First-principles data

Calculations on a Si dangling bond (backed by two O and one Si) with B in place of the Si near the interface of SiO2 on Si(001) (model 2) (0.9 Å into the amorphous SiO2 from interface 1) with DFT-r2SCAN (remark: one site in one model; shallow levels aren't counted) yield a defect charge stable across the Si bandgap of 0.00 e. Calculations on a Si dangling bond (backed by two Si and one O) with added H near the interface of Al-doped HfO2/SiO2 on Si(001) (0.5 Å into the Si from interface 4, the lower (001) face of Si against SiO2) with DFT-r2SCAN (remark: one site in one model; shallow levels aren't counted; a lower structure may be missing) yield a defect charge stable across the Si bandgap of 0.00 e.